Task: estimate the PBE result for Al2SbAs [R3m] (-2.4% biaxial strain in the (0001) plane, other dimensions held).
Answer: average nearest-neighbor distance 2.508 Å, d_min(Al–first shell) 2.465 Å and distance from Al to its farthest first-shell neighbor 2.661 Å

Task: estimate the r2SCAN result for Ti3HfSi4 [Pm] ((001) biaxial strain, ε∥ = +3%, ε⊥ = 0).
Answer: average nearest-neighbor distance 2.557 Å, d_min(Ti–first shell) 2.613 Å and distance from Ti to its farthest first-shell neighbor 2.850 Å

Task: estimate the PBE result for CaSrSTe [R3m] (under uniaxial strain of +2% in the [0001] direction, other dimensions fixed).
Answer: average nearest-neighbor distance 3.058 Å, d_min(S–first shell) 2.994 Å and distance from S to its farthest first-shell neighbor 3.072 Å

Task: estimate the PBE+D3(BJ) result for 3R-MoS2 [R3m] (+1% biaxial strain in the (0001) plane, other dimensions held).
Answer: average nearest-neighbor distance 2.406 Å, d_min(S–first shell) 2.406 Å and distance from S to its farthest first-shell neighbor 2.407 Å